Calculations on an arsenic dopant on a germanium site (4-fold site) in IrBaGe₃ (I4mm, No. 107) (1 in 15) with HSE06 yield a mean density of states in a window of roughly ±0.4 eV centred on EF of 0.288 states/eV per atom.
Calculations on a neutral missing zinc atom in BiZn₂Au₁₀ (P-1, No. 2) (26-atom cell) with PBEsol yield a mean density of states in a window of roughly ±0.4 eV centred on EF of 0.367 states/eV per atom.
With HSE06, we obtain for the (10-10) surface of Ni7Cu2 (P-62m) (5.9 Å film) a net spin moment of 0.70 μB per atom.
Calculations on Sn substituting for Sb in BiSbTe (Pnma) (1 in 8) with LDA yield a theoretical HOMO-LUMO energy gap ΔEHL of 0.000 eV.
With PBEsol, we obtain for V2Ir3Al (P4/mmm) an E_form of -0.64 eV/atom.
With r2SCAN+SOC, we obtain for a neutral Zr-on-Sc antisite (site 2 of 3) in Sc5ZrP6 (C2/m) (36-atom cell) a mean density of states in a window of roughly ±0.4 eV centred on EF of 0.222 states/eV per atom.
With LDA (VWN), we obtain for Ir substituting for Co in NbCoAl5 (P4/mmm) (1 in 4) a mean density of states in a window of roughly ±0.4 eV centred on EF of 0.500 states/eV per atom.
Calculations on the (100) face of AuTaHf (P4/nmm, No. 129) (8.6 Å film) with r2SCAN+SOC yield a mean density of states in a window of roughly ±0.2 eV centred on EF of 0.784 states/eV per atom.
With PBEsol, we obtain for Ti₃MgO₆ (R-3, No. 148) (remark: without LO-TO splitting) a highest Γ-point phonon frequency of 594 1/cm.
Calculations on Re substituting for Ge in cristobalite-like GeSe2 (I-42d) (1 in 10) with EV93 yield a theoretical HOMO-LUMO energy gap ΔEHL of 0.438 eV.
With r²SCAN, we obtain for ScK₃F₆ (C2/m, No. 12) a me* of 0.60 mₑ.
With PBEsol, we obtain for Al₂FeTa₆ (P-62m, No. 189) a mean density of states in a window of roughly ±0.4 eV centred on EF of 0.663 states/eV per atom.
With MACE-MPA-0 (machine-learned potential), we obtain for SnLa (P2₁/m, No. 11) a bulk modulus B0 of 54 GPa.
With PBEsol, we obtain for the (10-10) face of GaCuMn (P-62m, No. 189) (8.1 Å film) a WF of 4.64 eV.
Calculations on Ag8SF6 (R-3) with N12 yield a theoretical width of the largest electronic gap close to EF of 0.221 eV and a theoretical HOMO-LUMO energy gap ΔEHL of 0.221 eV.
With HSE06+D3(BJ), we obtain for a tantalum dopant on a tin site (next to 2 S and 4 Se) in Sn₃GeS₃Se₅ (Pm, No. 6) (1 in 6) (remark: doubtful) a theoretical width of the largest electronic gap close to EF of 0.557 eV, a M_tot per cell of 0.000 μ_B and a largest local magnetic moment (spin contribution) of 0.000 μ_B.